We ran r²SCAN on K2OsRuO6 (R-3m) (remark: doubtful) and found that its magnetization M is 0.00 μ_B/atom. When Ti2RhN (R-3m) is calculated with HISS, the calculated band gap is 0.00 eV.